First-principles data

amorphous Si3N4 film surface with NH2 and NH site densities of 4.3 and 4.3 nm⁻², respectively, WF6 adsorbed, simulation cell cross-section 1.16 nm² by transition-state theory on optB88-vdW//r2SCAN+rVV10 (remark: not checked against measurements; one patch of a glass that a learned potential made; the adsorbed molecule has a nearly broken bond; the slab has a lower form) -> Arrhenius activation energy of molecular desorption (250 °C) 1.07 eV, log10 of the rate constant of molecular desorption in s⁻¹ (150 °C) 6.2, log10 of the rate constant of molecular desorption in s⁻¹ (250 °C) 8.6, log10 of the rate constant of molecular desorption in s⁻¹ (350 °C) 10.3, log10 of the rate constant of molecular desorption in s⁻¹ (450 °C) 11.4
clean W(110), tetraisopropoxohafnium adsorbed on a full inhibitor layer of (dimethylamino)trimethylsilane (bound by SiMe3(NMe2) → SiC5H14N* + ½ H2; 2.0 per nm²), simulation cell cross-section 1.48 nm² by transition-state theory on optB88-vdW//r2SCAN+rVV10 (remark: not checked against measurements; with estimated vibrations) -> Arrhenius activation energy of molecular desorption (250 °C) 0.98 eV, log10 of the rate constant of molecular desorption in s⁻¹ (150 °C) 8.2, log10 of the rate constant of molecular desorption in s⁻¹ (250 °C) 10.5, log10 of the rate constant of molecular desorption in s⁻¹ (350 °C) 11.9